Simulation summary

When Y5Pt2Bi [I4/mcm] is calculated with DFT (r2SCAN), the formation energy from the elements is -1.0 eV atom⁻¹.